First-principles data

Formula & Space group & System & Theory & Remark & Result \\
\hline
MoW2NbS8 & P-6m2 & - & GFN1-xTB (tight binding) & - & density of states within about 0.4 eV of the Fermi level 0.241 states/eV per atom \\
Ge5C7 & P3m1 & under 4 GPa & GFN1-xTB (tight binding) & - & density of states within about 0.4 eV of the Fermi level 0.180 states/eV per atom \\
Ni7PdGe4Si4 & Pm & (001) in-plane biaxial strain of +2.25% & r2SCAN & - & density of states within about 0.4 eV of the Fermi level 0.323 states/eV per atom; mean in-plane stress, positive in tension 3.671 GPa \\
NbSi2C3 & P3m1 & (11-20) in-plane biaxial strain of -2.4% & LDA & - & density of states within about 0.4 eV of the Fermi level 0.290 states/eV per atom; energy relative to the unstrained cell 19.22 meV/atom; mean in-plane stress, positive in tension -11.31 GPa \\
Fe5Co4Pt2Ni3 & P4mm & -1.5% uniaxial strain along [001] & PBE & - & density of states within about 0.4 eV of the Fermi level 0.979 states/eV per atom; spin polarisation near the Fermi level -57.70 %; largest spin moment on one atom 2.814 μB; energy relative to the unstrained cell 0.722 meV/atom; uniaxial stress, positive in tension -1.278 GPa \\
ordered Ta0.75Nb0.25S1.75Se0.25 & P3m1 & (0001) in-plane biaxial strain of -1.5% & LDA & doubtful & density of states within about 0.4 eV of the Fermi level 0.647 states/eV per atom \\
NbTi4CrN6 & P-3m1 & uniaxial strain ∥ [0001]: +1% & LDA & - & density of states within about 0.4 eV of the Fermi level 0.459 states/eV per atom; spin polarisation near the Fermi level 7.42 %; largest spin moment on one atom 1.930 μB \\
ordered W0.5Mo0.5Al5 & P312 & (0001) in-plane biaxial strain of +1% & PBEsol & - & density of states within about 0.4 eV of the Fermi level 0.197 states/eV per atom; energy relative to the unstrained cell 2.572 meV/atom; mean in-plane stress, positive in tension 2.737 GPa \\
Si7C9 & Pmm2 & under 0.5 GPa & rVV10 & - & density of states within about 0.4 eV of the Fermi level 0.073 states/eV per atom \\
NbAl5 & P6322 & +1.6% uniaxial strain along [0001] & r2SCAN & doubtful: the average over energy may be far from the value at the Fermi level itself, and can even change the other way & density of states within about 0.4 eV of the Fermi level 0.476 states/eV per atom \\
NiPt2Fe & Cmmm & (001)-plane biaxial strain: +2%, cell clamped out of plane & PBEsol & - & density of states within about 0.4 eV of the Fermi level 1.219 states/eV per atom; largest spin moment on one atom 3.016 μB; mean in-plane stress, positive in tension 9.972 GPa \\
ordered W0.5Mo0.5B2 & P-3m1 & (0001)-plane biaxial strain: +2.4%, cell clamped out of plane & PBE & - & density of states within about 0.4 eV of the Fermi level 0.292 states/eV per atom \\
PdPtFeCr & Pmm2 & - & r2SCAN & - & density of states within about 0.4 eV of the Fermi level 0.726 states/eV per atom; largest spin moment on one atom 3.212 μB \\
Ga3Sc4PN8 & Pm & - & LDA & - & density of states within about 0.4 eV of the Fermi level 0.184 states/eV per atom \\
ordered W0.25Mo0.75Te2 & Pm & (001)-plane biaxial strain: +3%, cell clamped out of plane & r2SCAN & - & density of states within about 0.4 eV of the Fermi level 0.336 states/eV per atom \\
Zr2Ti4NbN7 & R-3m & at 3 GPa & PBE & - & density of states within about 0.4 eV of the Fermi level 0.405 states/eV per atom \\
TaSSe & P-6m2 & - & PBE+D3(BJ) & doubtful & density of states within about 0.4 eV of the Fermi level 0.644 states/eV per atom \\
Sn2Si4C3Ge3 & P3m1 & - & rev-vdW-DF2 & - & density of states within about 0.4 eV of the Fermi level 0.175 states/eV per atom \\
TiSe2 & Pa-3 & under 2 GPa & GFN1-xTB (tight binding) & - & density of states within about 0.4 eV of the Fermi level 1.971 states/eV per atom; enthalpy relative to the octahedral (1T) structure -98.95 meV/atom \\
NbTaCN & P-6 & - & LDA (VWN) & - & density of states within about 0.4 eV of the Fermi level 0.416 states/eV per atom \\
spinel Ti2MgO4 & - & under 5 GPa & LDA & - & density of states within about 0.4 eV of the Fermi level 0.535 states/eV per atom \\
V12AlSn3 & Pmmm & +1.5% biaxial strain in the (100) plane & r2SCAN & - & density of states within about 0.4 eV of the Fermi level 1.141 states/eV per atom; energy relative to the unstrained cell 3.510 meV/atom; mean in-plane stress, positive in tension 2.979 GPa \\
AgPtRu2 & P3m1 & (0001) in-plane biaxial strain of -1.5% & PBE & - & density of states within about 0.4 eV of the Fermi level 0.688 states/eV per atom \\
TiTaV2C4 & P2/c & (100) in-plane biaxial strain of +0.75% & PBE & - & density of states within about 0.4 eV of the Fermi level 0.438 states/eV per atom; energy relative to the unstrained cell 2.068 meV/atom; mean in-plane stress, positive in tension 4.441 GPa \\
CoRu5 & P-3m1 & - & PBE & - & density of states within about 0.4 eV of the Fermi level 0.980 states/eV per atom; spin polarisation near the Fermi level -5.36 %; largest spin moment on one atom 1.212 μB \\
HfMg14Li & Amm2 & - & revPBE & - & density of states within about 0.4 eV of the Fermi level 0.481 states/eV per atom \\
Cu3AgAs4S4 & Pm & - & PBEsol & - & density of states within about 0.4 eV of the Fermi level 0.109 states/eV per atom \\
Zr2Pd5Zn5 & Cm & +0.8% biaxial strain in the (001) plane & PBE & - & density of states within about 0.4 eV of the Fermi level 0.523 states/eV per atom; energy relative to the unstrained cell 1.147 meV/atom; mean in-plane stress, positive in tension 1.247 GPa \\
Ti2NbHfO8 & Cm & (100) in-plane biaxial strain of +1.6% & r2SCAN & doubtful & density of states within about 0.4 eV of the Fermi level 0.266 states/eV per atom \\
W5TaN6 & Pm & (001) in-plane biaxial strain of +1.6% & optB88-vdW & - & density of states within about 0.4 eV of the Fermi level 0.472 states/eV per atom \\
NaLiV4O8 & F-43m & on the lattice of NaLiTi4O8 & PBE & - & density of states within about 0.4 eV of the Fermi level 0.719 states/eV per atom; spin polarisation near the Fermi level 91.53 %; largest spin moment on one atom 1.436 μB \\
TiTaN2 & P-6 & (0001) in-plane biaxial strain of +1.5% & LDA & - & density of states within about 0.4 eV of the Fermi level 0.373 states/eV per atom \\